DFT results

Within WC+SOC, delta′-NbN (P63/mmc) (+1.5% uniaxial strain along [1-100], other dimensions held) is found to have a density of states within about 0.2 eV of the Fermi level of 0.216 states/eV per atom and a mean Fermi velocity of 4.434 10⁵ m/s.

baddeleyite-type O2Ti (P21/c, No. 14) was studied in GGA-PBEsol (remark: without LO-TO splitting), where its highest zone-center phonon equals 779 cm-1. In the lab, O2Ti (rutile, P42/mnm) shows a highest zone-centre phonon of 826 cm⁻¹ (single crystal, B2g mode).

Within HISS, famatinite Cu3S4Sb (remark: doubtful) is found to have a computed smallest direct gap of 0.858 eV. When Cu3S4Sb (I-42m) is measured, the band gap is 0.74 eV (famatinite, 298 K).

Within r²SCAN, CdHgSe3Zn (Cc, No. 9) is found to have an electron effective mass of 0.06 m_e.

BrCl2Ga (C2/m, No. 12) was studied in PBEsol+D3(BJ), where its volume equals 28.0 Å³/atom.

Al3As3Si3SeS2 (P31m) was studied in PET-OMat-S+D3(BJ) (machine-learned potential), where its volume equals 22.3 Å³/atom.

BiC2Lu4Sn (P-6m2, No. 187) was studied in HSEsol (remark: without LO-TO splitting), where its highest zone-center phonon equals 522 cm-1.

GaSbNAs (Pmn21) was studied in r²SCAN (remark: without LO-TO splitting), where its highest zone-center phonon equals 550 cm-1.

ordered In0.75Ga0.25N (P-43m, No. 215) was studied in GGA-PBEsol, where its highest zone-centre vibration of the computed cell equals 596.0 cm⁻¹ and its energy of mixing from GaN and InN in the F-43m structure equals 30.02 meV/atom.

Within r²SCAN, FH2MgRb (P4/mmm, No. 123) (+1.5% uniaxial strain along [110]) is found to have an energy relative to the unstrained cell of 0.798 meV/atom and a uniaxial stress, positive in tension of 1.233 GPa.

ordered Cd0.8Hg0.2Te (R3m, No. 160) was studied in BEEF-vdW, where its volume equals 37.5 Å³/atom.

Within r²SCAN, MgAlInSe4 (Imma) is found to have a highest zone-centre vibration of the computed cell of 316.8 cm⁻¹ and an energy of mixing from MgAl2Se4 and MgIn2Se4 in the Fd-3m structure of 14.08 meV/atom.